With r2SCAN meta-GGA, we obtain for Si on the B site next to C on the N site (Si_B–C_N) in boron nitride (BN) (F-43m) (charge state 0) (remark: such values missed their lab check) a mean initial-state N 1s binding energy shift of 3 atoms at 2.1 Å from the defect centre, relative to the pristine crystal of 0.18 eV, a mean initial-state N 1s binding energy shift of 5 atoms at 2.7 Å from the defect centre, relative to the pristine crystal of -0.10 eV and a mean initial-state N 1s binding energy shift of 3 atoms at 3.2 Å from the defect centre, relative to the pristine crystal of -0.26 eV.

With r2SCAN meta-GGA, we obtain for the N self-interstitial next to Ga on the Al site (N_i–Ga_Al) in w-aluminum nitride (charge state +3) (remark: such values missed their lab check) an initial-state ΔBE(N 1s) vs. defect-free crystal (single atom at r = 3.2 Å from defect center) of 1.70 eV, an initial-state ΔBE(N 1s) vs. defect-free crystal (single atom at r = 3.7 Å from defect center) of 1.52 eV and an initial-state ΔBE(N 1s) vs. defect-free crystal (single atom at r = 5.1 Å from defect center) of 1.99 eV.

Calculations on a missing N atom next to Ti on the Si site (v_N–Ti_Si) in beta-silicon nitride (P6_3/m) (charge state +3, at the N site with 3 Si neighbors at 1.73 Å) with r2SCAN meta-GGA (remark: such values missed their lab check) yield an initial-state ΔBE(N 1s) vs. defect-free crystal (single atom at r = 4.3 Å from defect center) of 2.19 eV.